Simulation summary

| formula | case | functional | remark | smallest-magnitude principal value of the ²⁹Si hyperfine tensor [MHz] | ²⁹Si A-tensor principal component of second-largest magnitude [MHz] | ²⁹Si HF tensor principal value Aii (largest in magnitude) [MHz] |
|---|---|---|---|---|---|---|
| 3C-carborundum | silicon-site molybdenum (Mo_Si), 3C polytype, charge 0, spin 1, about Td symmetry, nucleus: Si with 4 C at 1.88 to 1.89 Å, 5.34 Å from the atom with the most spin, mean of 12 alike | DFT-HSE06 | the isotropic part lacks core polarization | -0.70 | -0.71 | -0.99 |